Relaxed structures from a DFT study of Ge on Al's site at the threading mixed (a+c) dislocation in AlN (P63mc)

They can include metastable forms and reference structures, such as a clean host or a free molecule. Learned potentials proposed many of the starting structures, and made any amorphous part.

The defect in the dipole's cell (Al335GeN336, charge +1), relaxed in r2SCAN:
672
Lattice="18.421 -18.8895 1.8583 18.7425 18.8895 -2.6399 0 0 9.9566" pbc="T T T"
N 22.889 11.659 -1.554
N 16.703 11.747 -1.482
Al 27.484 7.243 -1.403
N 19.825 11.701 -1.437
N 15.289 14.51 -1.382
Al 25.934 9.86 -1.269
N 18.454 14.424 -1.263
N 21.545 14.379 -1.292
Al 24.43 7.213 -1.079
Al 13.5 9.943 -1.15
Al 26.061 4.583 -1.042
Al 15.112 7.204 -1.001
Al 22.87 9.876 -1.005
Al 24.456 12.523 -1.026
N 20.373 17.099 -0.989
N 17.287 17.158 -0.985
Al 18.258 7.216 -0.888
Al 21.364 7.205 -0.913
Al 16.653 9.923 -0.948
Al 19.782 9.899 -0.899
Al 15.136 12.659 -0.945
Al 27.875 2.023 -0.771
Al 16.835 4.515 -0.798
Al 19.956 4.52 -0.769
Al 23.032 4.522 -0.841
Al 18.294 12.603 -0.807
Al 21.399 12.572 -0.833
Al 34.476 0.977 -0.656
Al 31.37 1.274 -0.684
Al 24.837 1.849 -0.67
Al 18.68 1.819 -0.576
Al 21.765 1.819 -0.599
Al 16.941 15.334 -0.619
Al 20.057 15.284 -0.59
Al 29.577 -0.512 -0.544
Al 23.588 -0.882 -0.375
Al 26.658 -0.81 -0.385
N 31.902 4.699 -0.253
Al 18.891 18.008 -0.288
Al 25.46 -3.57 -0.099
Al 9.436 0.452 -0.077
Al 33.454 3.684 -0.075
N 30.395 -4.28 -0.012
Al 6.545 0.775 0.048
N 7.095 4.414 -0.016
Al 28.649 -3.473 0.123
Al 3.486 0.864 0.054
Al 27.194 -6.25 0.195
Al 13.18 -3.683 0.237
N 28.995 4.641 0.348
N 8.84 7.102 0.306
Al 5.431 3.535 0.385
N 10.377 4.27 0.481
N 27.445 7.244 0.481
N 10.412 9.92 0.465
Al 30.361 -6.131 0.553
N 8.716 -4.667 0.632
Al 8.621 3.433 0.6
N 25.899 9.878 0.616
Al 11.77 -6.371 0.714
Al 7.2 6.207 0.703
N 11.969 7.118 0.656
N 7.171 -7.276 0.79
Ge 30.577 3.927 0.777
N 26.06 4.561 0.842
N 24.417 7.211 0.809
N 13.523 9.948 0.767
N 32.622 -1.585 0.881
Al 29.026 6.444 0.918
N 15.128 7.194 0.912
N 22.849 9.889 0.887
N 24.409 12.558 0.862
Al 10.258 -9.016 0.984
Al 10.271 -3.874 1
N 13.68 4.41 0.965
Al 10.367 6.124 1.045
N 18.269 7.21 1.016
N 21.366 7.202 0.983
Al 27.471 9.014 1.048
N 16.663 9.929 0.96
N 19.777 9.907 1.001
N 15.153 12.678 0.965
Al 32.213 -3.417 1.076
N 27.931 1.953 1.118
N 16.857 4.495 1.11
N 19.976 4.506 1.131
N 23.047 4.509 1.052
N 18.281 12.624 1.096
N 21.368 12.598 1.064
Al 8.743 -6.413 1.203
N 5.813 -4.576 1.159
N 34.479 1.037 1.25
N 31.388 1.402 1.223
N 24.871 1.826 1.23
Al 11.941 8.973 1.2
N 29.556 -0.568 1.332
N 12.501 1.608 1.328
N 15.608 1.76 1.315
N 18.705 1.8 1.326
N 21.793 1.803 1.302
Al 25.978 6.351 1.318
N 20.007 15.321 1.311
N 16.901 15.362 1.286
Al 27.589 3.726 1.422
Al 13.558 6.257 1.419
Al 24.405 8.988 1.371
Al 13.52 11.783 1.361
N 7.786 -1.97 1.493
N 20.531 -0.908 1.538
N 23.613 -0.9 1.525
N 26.673 -0.841 1.511
Al 12.163 3.437 1.541
Al 22.924 6.309 1.545
Al 15.077 9.023 1.459
Al 22.904 11.655 1.535
N 4.713 -1.837 1.595
N 11.314 -1.339 1.629
N 14.352 -0.999 1.636
N 17.443 -0.92 1.572
Al 34.252 -0.804 1.588
Al 24.606 3.634 1.645
Al 16.714 6.315 1.597
Al 19.837 6.313 1.634
Al 18.219 9.015 1.578
Al 21.328 8.992 1.55
Al 16.689 11.729 1.588
Al 19.822 11.69 1.642
N 18.841 18.051 1.61
N 22.321 -14.389 1.709
N 19.205 -14.338 1.726
Al 7.377 -3.751 1.723
N 22.354 -3.619 1.742
Al 31.317 -0.538 1.737
Al 15.323 3.581 1.718
Al 15.257 14.459 1.679
N 19.252 -3.614 1.761
N 25.486 -3.594 1.809
N 9.41 0.484 1.786
Al 18.451 3.613 1.777
Al 21.546 3.612 1.755
N 33.404 3.781 1.788
Al 18.433 14.394 1.811
Al 21.532 14.357 1.79
Al 18.828 -17.982 1.935
N 16.152 -14.265 1.892
N 20.937 -11.686 1.876
N 24.084 -11.736 1.933
N 22.556 -9.019 1.941
N 20.948 -6.316 1.883
N 24.073 -6.321 1.924
N 16.18 -3.635 1.869
N 6.553 0.815 1.938
Al 23.369 0.916 1.943
Al 26.456 0.984 1.882
Al 29.528 1.281 1.874
N 17.843 -11.642 1.98
N 19.439 -8.99 1.966
N 17.851 -6.307 1.968
Al 4.383 -3.646 1.971
N 28.668 -3.482 2.02
Al 14.128 0.832 2.01
N 3.502 0.894 1.952
Al 17.199 0.897 1.993
Al 20.283 0.906 1.978
Al 33.032 1.997 2.031
N 16.354 -8.975 2.14
N 25.7 -9.027 2.063
N 27.223 -6.263 2.105
N 13.155 -3.762 2.104
Al 17.272 17.118 2.089
Al 20.351 17.071 2.087
Al 20.733 -15.299 2.21
N 14.785 -6.342 2.192
Al 19.022 -1.802 2.213
Al 22.106 -1.802 2.19
Al 25.195 -1.768 2.202
Al 28.282 -1.652 2.201
Al 11.171 0.52 2.173
Al 17.672 -15.261 2.293
N 14.786 -11.601 2.263
Al 15.949 -1.825 2.286
Al 9.477 -1.479 2.327
Al 6.333 -1.02 2.272
Al 3.231 -0.927 2.324
N 5.451 3.571 2.292
Al 22.48 -12.618 2.426
Al 20.822 -4.506 2.384
Al 23.942 -4.5 2.409
Al 12.898 -1.971 2.395
Al 19.384 -12.58 2.455
Al 20.992 -9.901 2.517
N 13.277 -8.975 2.462
Al 19.414 -7.196 2.532
Al 22.514 -7.211 2.502
N 30.41 -6.131 2.475
Al 17.747 -4.503 2.459
N 8.633 3.435 2.49
N 30.485 3.786 2.529
Al 17.913 -9.874 2.627
Al 24.112 -9.93 2.561
Al 25.653 -7.198 2.609
N 11.72 -6.348 2.594
Al 27.117 -4.421 2.559
Al 8.187 1.592 2.645
Al 5.105 1.741 2.65
N 7.228 6.225 2.612
Al 16.337 -12.53 2.655
N 11.74 -11.6 2.693
Al 16.354 -7.195 2.701
Al 14.723 -4.549 2.658
Al 2.021 1.799 2.652
Al 27.252 -9.946 2.756
N 10.145 -3.669 2.772
N 28.976 6.363 2.789
Al 14.858 -9.84 2.894
N 10.21 -9.001 2.866
Al 28.803 -7.12 2.869
Al 32.055 4.648 2.858
N 27.43 8.979 2.931
Al 13.303 -7.204 3.019
N 32.164 -3.422 2.96
Al 7.101 4.375 3.047
N 10.422 6.125 2.968
Al 13.328 -12.429 3.082
N 8.689 -6.367 3.082
Al 11.705 -4.556 3.106
Al 30.433 -4.302 3.073
N 11.976 8.963 3.117
N 25.937 6.314 3.203
Al 11.797 -9.84 3.281
N 27.544 3.684 3.275
N 13.586 6.243 3.33
N 24.372 8.968 3.26
N 13.545 11.795 3.278
N 12.144 3.447 3.433
N 22.892 6.282 3.44
Al 8.812 7.088 3.367
N 15.095 9.022 3.37
N 21.312 8.985 3.446
N 22.889 11.658 3.425
Al 10.264 -7.246 3.455
N 34.212 -0.763 3.48
N 24.559 3.594 3.537
Al 29.092 4.641 3.497
N 16.712 6.301 3.502
N 19.817 6.296 3.534
N 18.218 9.015 3.482
Al 10.385 9.912 3.527
N 16.702 11.749 3.497
N 19.825 11.702 3.542
N 7.278 -3.669 3.589
N 31.291 -0.521 3.605
N 15.303 3.56 3.625
Al 10.424 4.297 3.567
Al 27.489 7.242 3.585
N 15.286 14.516 3.597
Al 8.833 -4.626 3.749
N 18.42 3.588 3.68
N 21.506 3.58 3.654
Al 11.951 7.126 3.716
Al 25.936 9.858 3.71
N 18.453 14.426 3.716
N 21.545 14.379 3.686
N 18.839 -17.948 3.836
N 23.327 0.879 3.844
N 26.426 0.953 3.782
N 29.523 1.328 3.764
Al 13.5 9.944 3.829
Al 7.217 -7.257 3.887
N 4.316 -3.601 3.863
N 14.102 0.797 3.906
N 17.164 0.863 3.892
N 20.242 0.872 3.879
N 33.013 2.051 3.907
Al 26.064 4.585 3.944
Al 24.432 7.213 3.9
Al 32.627 -1.657 3.958
N 11.152 0.55 4.049
Al 13.657 4.452 4.026
Al 15.112 7.205 3.978
Al 16.652 9.924 4.03
Al 22.871 9.876 3.974
Al 24.456 12.523 3.953
Al 15.135 12.662 4.033
N 20.372 17.1 3.99
N 17.284 17.162 3.993
N 20.747 -15.272 4.112
N 18.982 -1.836 4.113
N 22.07 -1.834 4.091
N 25.167 -1.802 4.104
N 28.252 -1.687 4.093
Al 23.034 4.522 4.138
Al 18.258 7.217 4.09
Al 21.365 7.205 4.065
Al 19.783 9.899 4.079
Al 21.399 12.572 4.146
N 17.671 -15.229 4.187
N 15.909 -1.864 4.182
N 9.421 -1.381 4.229
N 6.275 -0.967 4.175
N 3.174 -0.881 4.225
Al 27.885 2.026 4.207
Al 16.835 4.515 4.18
Al 19.957 4.52 4.209
Al 18.294 12.604 4.172
N 22.49 -12.595 4.329
Al 5.826 -4.598 4.256
N 20.793 -4.529 4.284
N 23.928 -4.52 4.316
N 12.879 -2.026 4.274
Al 34.478 0.978 4.323
Al 31.386 1.254 4.277
Al 24.84 1.85 4.309
N 19.378 -12.562 4.351
N 20.984 -9.894 4.417
N 19.387 -7.206 4.428
N 22.505 -7.218 4.406
N 17.705 -4.533 4.353
Al 29.57 -0.495 4.441
Al 12.502 1.674 4.398
Al 15.591 1.791 4.39
Al 18.681 1.819 4.402
Al 21.766 1.819 4.38
Al 16.941 15.337 4.36
Al 20.057 15.285 4.388
N 16.312 -12.512 4.541
N 17.887 -9.87 4.52
N 24.122 -9.924 4.469
N 25.664 -7.207 4.522
N 14.661 -4.587 4.542
N 27.121 -4.447 4.475
N 8.134 1.654 4.536
N 5.06 1.787 4.55
Al 17.362 -17.041 4.567
N 16.309 -7.212 4.589
Al 7.734 -2.044 4.591
Al 17.425 -0.895 4.649
Al 20.507 -0.891 4.615
Al 23.588 -0.881 4.603
Al 26.657 -0.807 4.595
N 1.972 1.842 4.551
N 27.28 -9.954 4.672
Al 4.684 -1.87 4.673
Al 11.286 -1.215 4.724
Al 14.339 -0.955 4.712
N 31.874 4.659 4.71
Al 18.89 18.009 4.691
Al 19.252 -14.372 4.809
Al 22.347 -14.418 4.784
N 14.813 -9.854 4.779
N 28.837 -7.133 4.788
Al 19.238 -3.596 4.839
Al 22.332 -3.601 4.816
N 13.279 -12.482 4.946
N 13.245 -7.236 4.903
Al 25.46 -3.569 4.879
Al 9.436 0.452 4.901
Al 33.428 3.69 4.906
Al 16.235 -14.309 4.986
Al 20.956 -11.698 4.954
Al 24.081 -11.748 5.003
Al 19.452 -8.986 5.048
Al 22.552 -9.016 5.015
Al 20.94 -6.303 4.961
Al 24.055 -6.307 4.997
N 11.621 -4.636 4.975
N 30.394 -4.28 4.965
Al 16.178 -3.607 4.954
Al 6.545 0.775 5.026
Al 3.486 0.864 5.032
N 7.095 4.415 4.962
Al 17.886 -11.655 5.068
Al 25.681 -9.027 5.131
Al 17.857 -6.291 5.052
Al 28.65 -3.472 5.1
N 11.75 -9.879 5.162
Al 16.384 -8.968 5.232
Al 27.194 -6.249 5.174
Al 13.18 -3.683 5.216
N 10.208 -7.282 5.335
Al 14.806 -6.318 5.287
N 8.84 7.102 5.285
Al 14.855 -11.61 5.368
Al 5.43 3.535 5.363
N 29.022 4.61 5.352
N 10.412 9.921 5.443
Al 30.361 -6.129 5.531
N 10.377 4.27 5.46
N 27.454 7.237 5.463
Al 13.321 -8.978 5.557
N 8.716 -4.668 5.61
Al 8.62 3.433 5.579
N 11.969 7.118 5.634
N 25.902 9.875 5.595
Al 11.77 -6.371 5.693
Al 7.2 6.207 5.681
N 13.523 9.949 5.746
Al 11.806 -11.614 5.798
N 7.171 -7.277 5.768
Al 30.585 3.791 5.771
N 26.059 4.556 5.823
N 24.419 7.209 5.787
N 24.41 12.557 5.84
N 32.618 -1.572 5.865
N 13.68 4.41 5.943
Al 29.033 6.389 5.889
N 15.128 7.194 5.891
N 16.663 9.929 5.938
N 22.851 9.888 5.866
N 15.153 12.679 5.943
Al 10.26 -9.017 5.965
Al 10.271 -3.874 5.979
N 23.047 4.508 6.031
Al 10.366 6.124 6.023
N 18.27 7.21 5.994
N 21.367 7.202 5.961
Al 27.476 9.005 6.025
N 19.778 9.907 5.979
N 21.368 12.597 6.042
N 5.813 -4.576 6.138
Al 32.212 -3.408 6.06
N 27.929 1.947 6.093
N 16.857 4.495 6.088
N 19.976 4.506 6.11
N 18.281 12.624 6.074
Al 8.743 -6.414 6.182
N 34.468 1.042 6.232
N 31.37 1.456 6.175
N 24.87 1.824 6.208
Al 11.941 8.973 6.178
N 29.553 -0.541 6.315
N 12.501 1.608 6.306
N 15.608 1.76 6.294
N 18.705 1.8 6.305
N 21.793 1.802 6.281
Al 25.983 6.347 6.294
Al 24.407 8.987 6.349
Al 13.52 11.783 6.339
N 20.007 15.321 6.289
N 16.901 15.363 6.264
Al 27.617 3.735 6.378
Al 13.558 6.257 6.397
Al 15.077 9.023 6.437
N 17.312 -16.997 6.465
N 7.786 -1.97 6.471
N 20.531 -0.909 6.516
N 23.612 -0.901 6.503
N 26.67 -0.84 6.489
Al 12.163 3.437 6.519
Al 22.926 6.308 6.523
Al 21.329 8.992 6.528
Al 22.905 11.654 6.513
N 4.713 -1.837 6.574
N 11.314 -1.339 6.608
N 14.352 -0.999 6.614
N 17.443 -0.921 6.551
Al 34.251 -0.799 6.569
Al 24.609 3.631 6.624
Al 16.715 6.315 6.575
Al 19.837 6.313 6.612
Al 18.219 9.015 6.556
Al 16.689 11.729 6.566
Al 19.823 11.69 6.62
N 18.842 18.052 6.588
N 22.321 -14.389 6.688
N 19.203 -14.34 6.705
Al 7.377 -3.751 6.701
N 19.252 -3.615 6.739
N 22.353 -3.619 6.72
Al 31.313 -0.506 6.711
Al 15.323 3.581 6.696
Al 21.547 3.611 6.733
Al 15.258 14.459 6.658
N 16.179 -3.636 6.847
N 25.486 -3.594 6.787
N 9.41 0.483 6.764
Al 18.451 3.613 6.755
N 33.395 3.787 6.774
Al 18.433 14.394 6.789
Al 21.533 14.357 6.769
Al 18.828 -17.983 6.914
N 16.148 -14.272 6.87
N 20.936 -11.686 6.854
N 24.083 -11.736 6.912
N 19.437 -8.991 6.944
N 22.555 -9.019 6.919
N 17.85 -6.308 6.947
N 20.947 -6.317 6.862
N 24.073 -6.321 6.902
Al 4.383 -3.646 6.949
N 6.552 0.815 6.916
N 3.501 0.895 6.931
Al 23.368 0.915 6.921
Al 26.458 0.987 6.86
Al 29.529 1.323 6.884
N 17.839 -11.644 6.959
N 25.7 -9.026 7.042
N 28.669 -3.477 6.995
Al 14.128 0.831 6.989
Al 17.199 0.896 6.971
Al 20.282 0.905 6.956
Al 33.02 2.009 7.016
N 16.349 -8.98 7.12
N 27.223 -6.261 7.083
N 13.155 -3.763 7.083
Al 17.274 17.118 7.068
Al 20.351 17.071 7.066
Al 20.732 -15.299 7.189
N 14.775 -11.611 7.25
N 14.783 -6.343 7.171
Al 19.022 -1.803 7.192
Al 22.106 -1.802 7.168
Al 25.195 -1.768 7.181
Al 28.284 -1.643 7.175
Al 11.171 0.52 7.152
Al 17.667 -15.262 7.274
Al 15.949 -1.825 7.264
Al 9.477 -1.479 7.306
Al 6.333 -1.02 7.25
Al 3.23 -0.927 7.303
N 5.451 3.571 7.27
Al 19.381 -12.581 7.433
Al 22.479 -12.618 7.404
N 13.274 -8.977 7.44
Al 17.747 -4.504 7.438
Al 20.822 -4.507 7.363
Al 23.942 -4.5 7.387
Al 12.897 -1.971 7.374
Al 20.991 -9.901 7.496
Al 24.111 -9.93 7.539
Al 19.413 -7.197 7.51
Al 22.514 -7.211 7.48
N 30.41 -6.129 7.454
Al 27.119 -4.417 7.536
N 8.633 3.435 7.468
Al 16.331 -12.535 7.634
Al 17.91 -9.876 7.606
Al 25.653 -7.197 7.587
N 11.72 -6.349 7.572
Al 14.722 -4.55 7.637
Al 8.187 1.592 7.623
Al 5.104 1.741 7.628
Al 2.02 1.8 7.63
N 30.45 3.735 7.553
N 7.227 6.225 7.59
N 11.739 -11.607 7.673
Al 27.252 -9.946 7.734
Al 16.352 -7.199 7.679
N 10.212 -9.003 7.845
Al 28.804 -7.12 7.847
N 10.145 -3.67 7.751
Al 31.989 4.624 7.803
N 28.967 6.37 7.771
Al 14.85 -9.851 7.874
N 32.165 -3.419 7.942
N 10.422 6.125 7.946
N 27.427 8.982 7.91
Al 13.306 -12.493 8.047
Al 13.302 -7.207 7.997
Al 7.101 4.375 8.025
N 8.69 -6.368 8.061
Al 11.705 -4.557 8.085
Al 30.433 -4.3 8.051
N 11.976 8.962 8.095
N 25.933 6.314 8.181
N 24.371 8.968 8.238
Al 11.796 -9.853 8.26
N 27.535 3.679 8.252
N 13.586 6.243 8.308
Al 8.812 7.088 8.345
N 15.095 9.021 8.348
N 13.545 11.794 8.256
Al 10.265 -7.248 8.433
N 12.144 3.447 8.412
Al 29.093 4.628 8.412
N 22.89 6.282 8.418
N 21.311 8.985 8.424
N 34.215 -0.76 8.459
N 24.554 3.592 8.516
Al 10.424 4.297 8.545
N 16.712 6.301 8.48
N 19.816 6.295 8.512
N 18.218 9.014 8.46
Al 10.385 9.912 8.505
N 7.278 -3.669 8.567
N 31.301 -0.504 8.577
N 15.302 3.56 8.603
N 21.504 3.58 8.632
Al 8.833 -4.627 8.727
N 18.419 3.588 8.659
Al 11.951 7.126 8.695
N 18.836 -17.947 8.816
N 4.316 -3.602 8.841
N 23.325 0.878 8.823
N 26.42 0.949 8.762
N 29.505 1.301 8.769
Al 7.218 -7.259 8.865
Al 32.626 -1.652 8.93
N 14.102 0.797 8.884
N 17.164 0.863 8.871
N 20.241 0.872 8.857
N 33.008 2.06 8.897
N 11.152 0.55 9.027
Al 13.657 4.452 9.004
N 20.745 -15.271 9.091
N 18.982 -1.836 9.091
N 22.07 -1.835 9.07
N 25.166 -1.804 9.083
N 28.251 -1.695 9.069
N 17.666 -15.227 9.168
Al 5.827 -4.599 9.234
N 15.909 -1.864 9.16
N 9.422 -1.382 9.208
N 6.275 -0.968 9.153
N 3.174 -0.881 9.203
N 19.377 -12.561 9.329
N 22.49 -12.595 9.307
N 17.705 -4.533 9.331
N 20.793 -4.529 9.263
N 23.927 -4.521 9.295
N 12.879 -2.025 9.253
N 20.984 -9.894 9.395
N 24.122 -9.924 9.447
N 19.387 -7.207 9.406
N 22.505 -7.218 9.384
Al 12.502 1.674 9.376
Al 15.591 1.791 9.368
Al 17.358 -17.038 9.546
N 16.311 -12.511 9.519
N 17.887 -9.87 9.498
N 25.664 -7.207 9.5
N 14.661 -4.587 9.521
N 27.121 -4.448 9.453
N 8.134 1.654 9.514
N 1.971 1.843 9.53
N 5.06 1.787 9.528
N 16.309 -7.213 9.568
Al 7.734 -2.045 9.569
Al 17.425 -0.895 9.628
Al 20.507 -0.891 9.593
N 27.28 -9.954 9.651
Al 4.685 -1.87 9.651
Al 11.286 -1.215 9.702
Al 14.339 -0.955 9.69
Al 19.25 -14.372 9.786
Al 22.346 -14.418 9.762
N 14.811 -9.856 9.759
N 28.837 -7.134 9.766
Al 19.238 -3.596 9.817
Al 22.332 -3.602 9.794
N 13.269 -12.494 9.93
Al 20.955 -11.698 9.932
N 13.244 -7.236 9.882
Al 20.94 -6.304 9.939
Al 16.178 -3.607 9.932
Al 16.226 -14.306 9.963
Al 17.884 -11.654 10.045
Al 24.081 -11.748 9.981
Al 19.451 -8.986 10.026
Al 22.552 -9.016 9.994
Al 17.857 -6.292 10.03
Al 24.055 -6.308 9.975
N 11.621 -4.636 9.954
N 11.749 -9.877 10.143
Al 25.681 -9.028 10.109
Al 16.383 -8.97 10.208
Al 14.846 -11.617 10.333
N 10.207 -7.28 10.313
Al 14.806 -6.318 10.265
Al 13.32 -8.979 10.534
Al 11.797 -11.616 10.764
N 17.31 -16.994 11.443
